{"compound": "MoO3 adsorbed on Mo(111)", "method": "RPBE//rev-vdW-DF2", "remark": "the same calculation in rev-vdW-DF2 missed its lab check", "adsorption energy (negative if bound) [eV]": -6.56, "formation energy (against Mo(s), H2O(g) and H2(g)) [eV]": -4.02}
{"compound": "m-HfO2", "system": "Os(Hf) center, total magnetization (μB): 2 for q = 0, 1 for q = -1", "method": "HSE06", "remark": "the host also self-traps holes; such barriers missed their lab check, and real ones can be far lower", "Marcus capture barrier (hole capture at charge -1) [eV]": 2.18}
{"compound": "an isolated pair of neutral Kr and La atoms", "system": "lowest electronic state found, head-on collision, by centre-of-mass energy", "method": "scalar-relativistic CCSD(T)", "remark": "not checked against measurements; less sure, as one determinant describes the pair poorly", "distance of closest approach (at 3 eV) [Å]": 2.318}
{"compound": "amorphous In-Ga-Zn oxide (In:Ga:Zn = 1:1:2)", "system": "Zn atom (neighbours O at 1.89, 1.93 and 1.94 Å; nearest metal Zn at 2.92 Å; 1.82 Å from the defect) at an O vacancy (charge +1; the missing O was bonded to 1 In, 1 Ga and 2 Zn; nearest metals Zn at 1.8 Å, In at 2.0 Å, Zn at 2.3 Å, Ga at 2.5 Å and Zn at 3.2 Å)", "method": "LAK on r²SCAN geometries", "remark": "not checked against measurements; a learned potential made the glass; it may ionize in a larger cell; the isotropic part lacks core polarization; this form is never the stable one in HSE06", "isotropic ⁶⁷Zn hyperfine coupling [MHz]": 144, "principal ⁶⁷Zn hyperfine value (smallest in size) [MHz]": 136, "principal ⁶⁷Zn hyperfine value (middle in size) [MHz]": 137, "principal ⁶⁷Zn hyperfine value (largest in size) [MHz]": 160}
{"compound": "a-SiO2 slab with 4.1 surface OH per nm²", "system": "reaction C4H10O3P* + H2O → BuPO3H2 + OH* at a full inhibitor layer of butylphosphonic acid (bound by BuPO3H2 + OH* → PC4H10O3* + H2O; 3.4 per nm²), lateral cell area 1.45 nm², under 10 Pa of gas", "method": "transition-state theory on optB88-vdW//r²SCAN+rVV10", "remark": "r2SCAN+rVV10 missed its lab check on layers' densities and losses; one patch of a glass that a learned potential made; the slab has a lower form", "Arrhenius activation energy of desorption of the gaseous product (250 °C) [eV]": 1.22, "log10 of the rate constant of desorption of the gaseous product in s⁻¹ (250 °C)": 8.0}
{"compound": "wurtzite GaN with 6.25% Mg and 2.08% W on the cation sublattice", "system": "zero pressure, one Ga44Mg3WN48 SQS, single-domain state", "method": "HSE06", "remark": "the same calculation in r2SCAN+rVV10 missed its lab check", "piezoelectric constant d33 [pm/V]": 3.0, "piezoelectric constant d31 [pm/V]": -1.5, "piezoelectric constant d15 [pm/V]": -2.9, "piezoelectric constant d33,f of a clamped film (along c) [pm/V]": 2.23}
{"compound": "isolated neutral Li–Au atom pair", "system": "lowest-energy state found, with respect to the isolated atoms", "method": "scalar-relativistic r²SCAN", "remark": "not checked against measurements", "interaction energy (0.9 Å apart) [eV]": 50.88, "interaction energy (1 Å apart) [eV]": 31.96, "interaction energy (1.1 Å apart) [eV]": 19.93, "interaction energy (1.2 Å apart) [eV]": 12.18, "interaction energy (1.3 Å apart) [eV]": 7.097, "interaction energy (1.4 Å apart) [eV]": 3.699}
{"compound": "amorphous 3:1:2 indium-gallium-zinc oxide", "system": "Zn atom (neighbours O at 1.92, 1.98 and 2.03 Å; H at 1.71 Å; nearest metal In at 2.88 Å; 1.71 Å from the defect) at an O vacancy holding one H (charge +1; as H on metal; the missing O was bonded to 2 In, 1 Ga and 1 Zn; nearest metals Zn at 2.0 Å, In at 2.1 Å, Ga at 2.3 Å, In at 2.5 Å and Zn at 3.2 Å)", "method": "r²SCAN ΔSCF", "remark": "not checked against measurements; a learned potential made the glass; without the cell's charged background, about 0.2 eV higher per unit of positive charge", "core-level Zn 2p binding-energy shift (relative to its element's mean in the defect-free film) [eV]": 0.55}
{"compound": "a shorted capacitor of polar (Pca21) Hf0.5Zr0.5O2 (001) between Mo(110) electrodes", "system": "8 cation planes thick, ordered alloy, bcc Mo strained to fit the film, abrupt single-domain model, polarization counted from cubic fluorite, with 1/2 F added for each outermost cation at its top interface", "method": "LDA on r²SCAN+rVV10 geometries", "remark": "not checked against measurements", "difference between the polarities in the two interfaces' mean electron barrier (polarized up minus down) [eV]": 0.23, "energy difference between the polarities (polarized up minus down) [J/m²]": -0.15}
{"compound": "amorphous In-Ga-Zn oxide (In:Ga:Zn = 2:1:1)", "system": "Zn atom (bonded to 4 O; 3.88 Å from the defect) at an O vacancy (charge +2; the missing O was bonded to 1 In, 2 Ga and 1 Zn; nearest metals Ga at 2.1 Å, Ga at 2.2 Å, In at 2.7 Å, Ga at 3.0 Å and Zn at 3.1 Å)", "method": "HSE06 on r²SCAN geometries", "remark": "such values missed their lab check; a learned potential made the glass; includes a lasting rearrangement of the glass", "quadrupole coupling C_Q of ⁶⁷Zn [MHz]": 20.4}
{"compound": "TiSi2", "space_group": "Fddd", "system": "randomly placed Ti vacancies, 6.2 per 100 lattice sites, or 19% of the Ti sites, atoms at rest, averaged over directions", "method": "LDA + Kubo-Greenwood on PBEsol geometries", "remark": "not checked against measurements", "residual resistivity [μΩ cm]": 116, "residual resistivity per defect concentration [μΩ cm per % of sites]": 19}
{"compound": "CH2CC(a) → CHCC(a) + H(a) on the Al-terminated (001) face of θ-CuAl2", "method": "rev-vdW-DF2", "remark": "this method missed its lab check; the surface itself rearranges", "activation barrier from the adsorbed reactant [eV]": 1.55}